r2SCAN with spin–orbit coupling run on Ag2HgS4Sn in I-42m, tetragonal, p-type conduction (remark: The undoped crystal's own electrons and holes change the coefficient by 10 μV/K or more up to 10¹⁹ per cm³ at 600 K and up to 10²⁰ at 900 K, and the second set's often at heavier doping and lower temperature too. Those values, of which some even have their sign reversed, hang on the gap, and on giving electrons and holes the same relaxation time. r2SCAN usually makes a gap too narrow. HSE06 gives these bands a gap of 0.96 eV) finished: Seebeck coefficient at 900 K (doping 1e+18 per cm³) = -112 μV/K, Seebeck coefficient at 900 K (doping 1e+19 per cm³) = 38 μV/K, Seebeck coefficient at 900 K (doping 1e+20 per cm³) = 328 μV/K, Seebeck coefficient at 900 K (doping 1e+21 per cm³) = 173 μV/K
r2SCAN meta-GGA run on NbPt2Sn2Y in Pmn2_1, orthorhombic finished: static dielectric constant = 22.3
r2SCAN meta-GGA run on Cs2Li14Pb3O14 in Immm finished: nearest neighbours (Li–O) = 1.91 Å, nearest neighbours (Pb–O) = 2.15 Å, nearest neighbours (Cs–O) = 3.14 Å
r2SCAN+U run on Mn4O8Sr in C2/m, monoclinic finished: nearest neighbours (Mn–O) = 1.89 Å, nearest neighbours (Sr–O) = 2.54 Å